First-principles data

[DD-PBE0 on HSE06 geometries] baddeleyite-type HfO2, Co_i center, charge +1, spin 1, about Ci symmetry, nucleus: Co with 4 O at 2.00 to 2.04 Å and 2 Hf at 2.48 Å, part of the defect and with the most spin (remark: not checked against measurements): quadrupole coupling eQVzz/h of ⁵⁹Co = 156 MHz
[PBEsol on HSE06 geometries] Si, Co_i-Al_Si complex, charge 0, spin 1, about C3v symmetry, nucleus: Co with 1 Al at 2.42 Å and 9 Si at 2.47 to 2.77 Å, part of the defect and with the most spin (remark: not checked against measurements): quadrupole coupling eQVzz/h of ⁵⁹Co = 17.2 MHz